First-principles data

1. antipolar o-ZrO2 (Pbca) with 6.25% of cation sites occupied by Al and 6.25% by V, stress-free, Zr28Al2V2O64 SQS supercell, one configuration: DFT (PBEsol) (remark: not checked against measurements) ΔE vs. monoclinic (P2_1/c) 60.3 meV per formula unit